{"formula": "orthorhombic Mn15WO32", "sg": "Fmmm, no. 69", "case": "gap: HSE06, wavelength: 365, period: 100, width: 30, height: 150", "xc": "r2SCAN+U, with independent particles", "film refractive index at 365 nm": 3.21, "film extinction coefficient at 365 nm": 1.29}
{"formula": "Sc5MgOs4", "sg": "P4/m", "case": "gap: HSE06, wavelength: 365, period: 100, width: 30, height: 150", "xc": "PBEsol, with independent particles", "film refractive index at 365 nm": 3.33, "film extinction coefficient at 365 nm": 3.02}
{"formula": "orthorhombic Ca3ScGe4", "sg": "Pmm2, no. 25", "case": "gap: HSE06, wavelength: 365, period: 100, width: 30, height: 150", "xc": "r2SCAN, with independent particles", "film refractive index at 365 nm": 2.77, "film extinction coefficient at 365 nm": 2.48}
{"formula": "trigonal MgHf2CoNi2Sb3", "sg": "P3m1, no. 156", "case": "gap: own, wavelength: 365, period: 100, width: 30, height: 150", "xc": "r2SCAN, with independent particles", "film refractive index at 365 nm": 3.65, "film extinction coefficient at 365 nm": 2.47}
{"formula": "trigonal SrCaMg4BiSb3", "sg": "P3m1, no. 156", "case": "gap: G0W0, wavelength: 365, period: 100, width: 30, height: 150", "xc": "r2SCAN with the gap of G0W0@r2SCAN, with independent particles", "film refractive index at 365 nm": 4.54, "film extinction coefficient at 365 nm": 1.51}
{"formula": "Ca3LaRh4", "sg": "R-3m", "case": "gap: HSE06, wavelength: 365, period: 100, width: 30, height: 150", "xc": "r2SCAN, with independent particles", "film refractive index at 365 nm": 1.76, "film extinction coefficient at 365 nm": 1.88}
{"formula": "HfTaGeAs3", "sg": "Pmm2", "case": "gap: HSE06, wavelength: 365, period: 100, width: 30, height: 150", "xc": "PBEsol, with independent particles", "film refractive index at 365 nm": 3.42, "film extinction coefficient at 365 nm": 2.95}
{"formula": "tetragonal NaLi11Ag6BiSb5", "sg": "P-4m2, no. 115", "case": "gap: HSE06, wavelength: 365, period: 100, width: 27, height: 150", "xc": "r2SCAN with the gap of HSE06, with independent particles", "film refractive index at 365 nm": 4.01, "film extinction coefficient at 365 nm": 2.45}